Calculated properties

Within r2SCAN+SOC, a neutral Pd interstitial (Pd_i) in intermetallic LaPd8Cu4 (C2/m) (26-atom host supercell, chemical potentials taken from the elemental phases) (remark: doubtful: it includes the strain energy of another functional's geometry) is found to have an energy of formation of 2.11 eV.

Within HSE12s, intermetallic FePd2Au (110) (P4/mmm) (thickness t = 3.9 Å) (remark: doubtful: it includes the strain energy of another functional's geometry) is found to have a surface formation energy of 1.31 J/m^2.

As substituting for Sc in rock-salt ScS (Fm-3m) (1 in 16) was studied in PET-MAD-S 1.6 (machine-learned potential), where its ΔE_sub equals 6.00 eV.

Within BEEF-vdW, a neutral Ba vacancy (V_Ba) in barium palladium tin phosphide (Ba2Pd6SnP) (R-3m) (30-site supercell) (remark: doubtful: the average over energy may be far from the value at the Fermi level itself, and can even change the other way) is found to have a density of states within about 0.4 eV of the Fermi energy of 0.388 states/eV per atom.

Within DFT-PBEsol, CaLaSe2 (I41/amd) is found to have an elastic tensor component C33 of 156.8 GPa, an elastic tensor component C44 of 21.88 GPa, a ν_VRH of 0.266, a polycrystalline longitudinal sound velocity of 4.607 km s⁻¹, an aggregate shear-wave velocity V_S of 2.602 km s⁻¹ and a θ_D from elastic constants of 289.8 K.

Within DFT-r2SCAN, strontium zirconium oxide (SrZrO3) (Pmc21) is found to have an optical absorption threshold at 10 per micron of 4.685 eV, an optical reflectivity at a wavelength of 589 nm of 12.70 %, a real part of the complex refractive index at 589 nm of 2.107, an extinction coefficient k at 589 nm of 0.000, a real part of the complex refractive index at 193 nm of 2.547 and an extinction coefficient k at 193 nm of 0.991.

I-site S (S_I) in a sheet of SrHI (substituted fraction x = 1/8) was studied in DFT-PBEsol, where its ionization potential (IP) equals 6.19 eV.

intermetallic TaAl (101) (I41/amd) (thickness t = 10.7 Å) was studied in DFT-PBEsol, where its surface formation energy equals 2.22 J/m^2.

Within PET-MAD-S 1.6 (machine-learned potential), Ba-site La (La_Ba) in intermetallic BaPtBi (P-6m2) (substituted fraction x = 1/8) is found to have a ΔE_sub of -0.18 eV.

Within r2SCAN+SOC, intermetallic TaIr2Cu (I4/mmm) is found to have a density of states within about 0.2 eV of the Fermi energy of 0.509 states/eV per atom and an average v_F of 5.055 10⁵ m/s.

Within HSE06+D3, a two-dimensional structure of Na2H6PtO6 (P-3) (1-layer slab) is found to have a CBM depth below vacuum of 1.05 eV.

Within DFT-r2SCAN, intermetallic ZrPd2Al5 (I4/mmm) is found to have a ΔH_f of -0.74 eV atom⁻¹.

The (001) surface plane of hafnium vanadium germanide (HfVGe) (P4/nmm) (thickness t = 7.2 Å) was studied in r2SCAN+SOC, where its workfunction equals 3.15 eV.

Within PET-OMat-S (machine-learned potential), a neutral Si vacancy (14-fold site) in ZrTiGeSi3 (C2221) (36-atom cell, from the pure elements) is found to have an energy of formation of 1.97 eV.

Au4Sn3Sb (Pmm2) was studied in r2SCAN+D3(BJ)-ATM, where its ΔH_f equals -0.07 eV atom⁻¹.

Pd-site Ni (Ni_Pd) (next to 1 Te) in palladium telluride (Pd13Te3) (Fd-3m) (substituted fraction x = 1/26) was studied in HISS, where its density of states within about 0.4 eV of the Fermi energy equals 0.404 states/eV per atom.